Formula, Space group, System, Method, Remark, Result
rhombohedral Ti₃La₄O₁₂, "R3̄, rhombohedral", "tantalum atom occupying a titanium lattice site (TaTi) (site 2 of 2), on 1 of 6 sublattice sites", DFT (PBEsol), -, net spin moment of the cell 1 μB; largest spin moment on one atom 0.261 μB
HfTa4C3N, Cm, -, r2SCAN meta-GGA, -, density of states within about 0.4 eV of the Fermi level 0.388 states/eV per atom; energy of mixing from HfTa4N4 and HfTa4C4 in the I4/m structure 5.992 meV/atom
orthorhombic GaSrP, "Pnma, orthorhombic", "(100) slab, 10.8 Å slab", r2SCAN meta-GGA, -, mean distance to the nearest neighbour 2.543 Å; distance between the film's outermost nuclei 9.531 Å; shortest distance between two atoms 2.256 Å
AlOCl, -, "neutral missing chlorine atom (VCl) in a sheet, supercell size: 24 atoms", HSE06 hybrid DFT, doubtful, calculated widest gap near the Fermi level 2.285 eV